Calculated properties

optB86b-vdW gives a neutral Te-on-Bi antisite in a sheet of SiBiTe3 (30-atom cell) (remark: doubtful: the moment doesn't fit the electron count, so bands are partly filled on this k-mesh) a calculated largest energy gap near the Fermi level of 1.026 eV and a calculated HOMO-LUMO gap of 0.000 eV.

r²SCAN+D3(BJ) gives the point defect In<sub>Sn</sub> (site 1 of 4) in ordered SnS<sub>0.5</sub>Se<sub>1.5</sub> in P3m1 (1 out of 12) an a-axis lattice constant of 3.782 Å, a unit cell dimension c of 24.48 Å, an average nearest-neighbor distance at the 6-coordinate dopant site of 2.700 Å and a relative change in mean atomic volume of -0.672 %.